Computed values

Compound & Space group & Case & Functional & Remark & Result \\
\hline
rock-salt RbI & Fm-3m & - & r2SCAN meta-GGA & - & hole mass (harmonic mean over directions) 1.217 m_e \\
Ti4C3N & Pm-3m, #221 & - & DFT (PBE) & without LO-TO splitting & top optical phonon 590 cm-1 \\
Ga3AlO6 & R3, #146 & +2% biaxial strain parallel to (0001) & DFT (PBE) & - & strain normal to the (0001) plane -1.272 % \\
Sc2Ge2Te5 & P-3m1, #164 & +2.4% biaxial strain parallel to (0001) & GLLB-SC & - & calculated smallest direct gap 1.161 eV \\